Simulation summary

wurtzite-type AlN with lithium substituted on 16.7% and tantalum on 16.7% of the cation sites, unstressed single-domain crystal, disorder represented by a single Al<sub>32</sub>Li<sub>8</sub>Ta<sub>8</sub>N<sub>48</sub> quasirandom cell; GGA-PBEsol (remark: the same calculation in r2SCAN+rVV10 missed its lab check; uncertain, as one strain is very soft; functionals disagree widely); piezoelectric tensor component d<sub>33</sub> 94.0 pm/V
single H<sub>2</sub> molecule on freestanding graphene with a pore formed by removing one six-carbon ring and capping each of the 6 edge atoms with one H; RPBE-D3(0) on r²SCAN+rVV10 geometries (remark: r2SCAN+rVV10 missed its lab check on the few such cases measured); E<sub>ads</sub> (physisorption, negative = bound) -0.093 eV
reaction tmeda* → CH3N(CH3)CH2CHN(CH3)CH3* + H* on Co(0001), tmeda: tetramethylethylenediamine; rev-vdW-DF2 (remark: this method missed its lab check); forward activation barrier from the adsorbed reactant 0.63 eV; E<sub>TS</sub> − E(gas-phase reactant) -0.82 eV
amorphous-phase Ga<sub>2</sub>O<sub>3</sub>, H atom (neighbours Ga at 1.61 Å (which has 3 O), Ga at 2.16 Å (3 O); nearest O at 2.60 and 2.69 Å) at an O vacancy holding one H (charge 0; as H on metal; the missing O was bonded to 3 Ga; nearest metals Ga at 1.8 Å, Ga at 1.9 Å, Ga at 2.1 Å, Ga at 3.1 Å and Ga at 3.3 Å); LAK on r²SCAN geometries (remark: a learned potential made the glass; this form is never the stable one in HSE06); s-orbital spin population in the atom's PAW sphere 0.023 electrons
wurtzite-type AlN with calcium substituted on 8.33% and silicon on 8.33% of the cation sites, (0001) growth plane, +3% biaxial strain, one quasi-random Al<sub>40</sub>Ca<sub>4</sub>Si<sub>4</sub>N<sub>48</sub> simulation cell, free of domain walls; GGA-PBEsol (remark: the same calculation in r2SCAN+rVV10 missed its lab check); clamped-film piezoelectric coefficient d<sub>33</sub>,f along the film normal 9.51 pm/V
initially bare bixbyite Y2O3(111), after adsorbing 1.5 HCl per nm², 1.94 nm² cell; r²SCAN+rVV10; q_Cl from Bader charge analysis, averaged over added Cl with 3 Y in the first coordination shell -0.82 e; mean bonded Cl-Y interatomic distance, added Cl attached to 3 Y 2.936 angstrom
diffusion of the Sc self-interstitial along the coincidence interface of Al3Sc(111) with Ta-terminated WC-type TaN(0001), 1:4 coincidence cell, rotation angle 0°, TaN strained by -1.6% and -1.6%; r²SCAN (remark: this method missed its lab check; an idealized interface; the defect's lowest form includes an antisite, and might come apart); point-defect segregation energy from bulk Al<sub>3</sub>Sc (negative if exothermic) -0.60 eV
β-Si3N4(0001) with 6.0 NH2 and 6.0 NH per nm², band of the rock of CH3 bonded to C (mixed with the C-C stretch of CH2 bonded to C and Si; skeletal bend at Si bonded to C, two Cl and N; the higher in wavenumber of 2 such; one mode per cell) at the reacting site after the step N-H* + Si(nPr)Cl3 → N-Si(nPr)Cl2* + HCl, 1.5 nm² cell; rev-vdW-DF2 (remark: such values missed their lab check in r2SCAN+rVV10; the product may have lower forms); ω<sub>harm</sub> 1061 cm^-1
CCOH* dissociation to CCO* + H* at the (10-15) surface of ruthenium; rev-vdW-DF2 (remark: this method missed its lab check); forward activation barrier from the adsorbed reactant 1.12 eV
MeCHO adsorbed on W(110), with half a layer of O in threefold hollows (2×1), non-dissociative adsorption, θ = 0.88 nm⁻²; r²SCAN+rVV10; shortest C_ads–W_surf bond distance 2.25 angstrom; shortest O_ads–W_surf bond distance 2.08 angstrom; maximum change in C–O bond length upon adsorption 0.267 angstrom; maximum change in C–H bond length upon adsorption -0.020 angstrom; largest Δd(C-C) on adsorption 0.017 angstrom
S substituting for Ru at the metastable form of the coincidence interface of RuAl(110) with O-terminated α-quartz SiO2(0001), one solute atom per 1.26 nm², matched at 10:6 surface cells, rotated by 0°, SiO2 strained by 1.1% and -1%; r²SCAN (remark: not checked against measurements; an idealized interface, with no sites tried inside the SiO2; the partner has distorted; the clean interface may be only metastable; a lower, rearranged form isn't counted; the host has moments that may be an artifact; the interface was relaxed in a higher electronic state; the conductor would break within itself first; the fracture surfaces are metastable; the bare oxygen-rich face may have a lower form); free surface segregation energy, bulk RuAl substitutional site → RuAl fracture surface (negative when surface-bound) -4.24 eV
2H-WS2 [P63/mmc], interstitial Mn; r²SCAN+rVV10 with HSE06 band edges (remark: a lower state may be missing; a charge may not be stable); ZPL energy for hole capture by the +1 charge state 0.98 eV; Franck-Condon shift d<sub>FC</sub> for capture of a hole by a center of charge +1 0.04 eV; spectral width of the emission at T = 300 K (h⁺ capture, initial q = +1) 0.10 eV
α-cristobalite SiO2(101) with 4.9 single silanols per nm², C atom (in a molecule with no bond to the surface; bonded to 3 H and C; one of 4 alike) of intact adsorbed SiH2(NEt2)2, coverage 0.61 per nm²; r²SCAN+rVV10; internuclear distance of the carbon-hydrogen bond 1.09 angstrom; d(C–C) 1.52 angstrom; z − z(top heavy atom of the adsorbate-free surface) 2.8 angstrom
a-In–Ga–Zn–O with cation ratio In:Ga:Zn = 1:2:1, Ga atom (bonded to 4 O; 3.89 Å from the defect) at an O vacancy holding one H (charge -1; as H on metal; the missing O was bonded to 3 Ga; nearest metals Ga at 1.4 Å, Zn at 2.0 Å, Ga at 2.3 Å, Zn at 3.0 Å and Ga at 3.2 Å); r²SCAN (remark: such values missed their lab check; a learned potential made the glass; metals trap two of the electrons, and in HSE06 such forms are almost never as stable as charge +1; the sign means little, as η is near 1); ⁷¹Ga quadrupole coupling constant (C_Q) -15.3 MHz; quadrupole asymmetry parameter η 0.99
C<sub>2</sub>H<sub>2</sub>* dissociation to 2 CH* on Ni(111); r²SCAN+rVV10//rev-vdW-DF2 (remark: not checked against measurements); Δ<sub>r</sub>E for separately adsorbed species 0.52 eV
tetragonal SrRu<sub>2</sub>As<sub>2</sub> [No. 139], at the r2SCAN equilibrium geometry; PBEsol + Boltzmann transport with a constant mean free path (remark: the same calculation in r2SCAN missed its lab check; the mean Hall coefficient's sign depends on the scattering that is assumed); ordinary R<sub>H</sub> (B ∥ a, B → 0, 295 K) 4.58 ×10⁻¹⁰ m³/C; low-field ordinary Hall coefficient R<sub>H</sub> at 295 K for B ∥ c -6.73 ×10⁻¹⁰ m³/C; ordinary Hall coefficient R<sub>0</sub> in the weak-field limit at 295 K, averaged over directions (negative for electron-like carriers) 0.805 ×10⁻¹⁰ m³/C
Si + As system (two neutral atoms in free space), lowest-energy state found, μ > 0 for As(δ+) polarity; scalar-relativistic r²SCAN; electric dipole moment at an internuclear distance of 0.5 Å -0.67 D; electric dipole moment at an internuclear distance of 0.6 Å -1.01 D; electric dipole moment at an internuclear distance of 0.7 Å 0.99 D; electric dipole moment at an internuclear distance of 0.8 Å 0.71 D; electric dipole moment at an internuclear distance of 0.9 Å 0.44 D; electric dipole moment at an internuclear distance of 1 Å 0.21 D
Σ9 (771)/(-5-57)[1-10] asymmetric tilt grain boundary in diamond-cubic Si; HSE (remark: from thin grains and few k-points, so it can be tenths of an eV off; the two grains' band edges are offset, which narrows the gap; a lower structure may exist; may depend on the cell's size); calculated band gap E<sub>g</sub> 1.24 eV; highest occupied level relative to the bulk valence band maximum -0.09 eV; lowest unoccupied level minus the bulk CBM 0.06 eV
La replacing Zr in the TiN(001)/m-ZrO<sub>2</sub>(010)/TiN(001) MIM stack, 2.7 Å from the outermost atomic plane of the electrode at interface 1, coordinated by 1 N and 6 O, 9.2×10¹³ cm⁻²; HSE (remark: one site in one model); Bader electrons gained by the electrode from the defect -0.45; Bader charge of the La atom 2.21 e
gas-phase dissociation ZnMe2(PMe3) → ZnMe2 + PMe3; B2GP-PLYP-D3(BJ)//ωB97X-D3(BJ) (remark: not checked against measurements); 0 K bond dissociation energy 0.30 eV
amorphous In-Zn oxide (In:Zn = 1:3), In atom (neighbours O at 2.08, 2.09, 2.15, 2.16 and 2.33 Å; nearest metal Zn at 3.11 Å; 3.46 Å from the defect) at interstitial H (charge 0; as H on metal; nearest metals Zn at 1.7 Å, Zn at 1.8 Å, Zn at 2.5 Å, Zn at 2.8 Å and Zn at 2.8 Å); HSE06 on r²SCAN geometries (remark: a learned potential made the glass; the structure isn't a minimum in HSE06; this method's Ga and In couplings were 30 to 70% too small in two measured radicals; the isotropic part lacks core polarization; this form is never the stable one in HSE06); Fermi contact term for ¹¹⁵In -32.8 MHz; smallest-magnitude eigenvalue of the In-115 hyperfine matrix -32.3 MHz; middle eigenvalue of the In-115 hyperfine matrix (ordered by magnitude) -32.7 MHz; largest-magnitude principal value of the ¹¹⁵In hyperfine tensor -33.3 MHz
rhombohedral lithium niobate [No. 161], interstitial nickel; DD-RSH-CAM (remark: a lower state may be missing; less sure for a partly filled d or f shell; this method missed its lab check); trap level E<sub>t</sub> − E<sub>v</sub> (+2/+1) 5.03 eV; trap depth E<sub>c</sub> − E<sub>t</sub> (+2/+1) 1.26 eV
a-In–Ga–Zn–O with cation ratio In:Ga:Zn = 1:4:1, Ga atom (bonded to 5 O; 3.67 Å from the defect) at an O vacancy (charge 0; the missing O was bonded to 1 In and 2 Ga; nearest metals Ga at 1.3 Å, Ga at 1.7 Å, In at 2.5 Å, Ga at 3.1 Å and Ga at 3.4 Å); r²SCAN (remark: such values missed their lab check; a learned potential made the glass); ⁷¹Ga quadrupole coupling constant (C_Q) -17.5 MHz; quadrupole asymmetry parameter η 0.76
pristine monoclinic HfO<sub>2</sub>(-111), F atom (bonded to 2 Hf of the surface) of reacted XeF2 (split into Xe (on Hf) and 2 × F (on Hf)), adsorption density 0.76 nm⁻²; r²SCAN+rVV10 (remark: other products may be lower); min. F-Hf bond length (to surface) 2.01 angstrom; largest F(adsorbate)–Hf(surface) bond distance 2.37 angstrom; z − z(top heavy atom of the adsorbate-free surface) 0.2 angstrom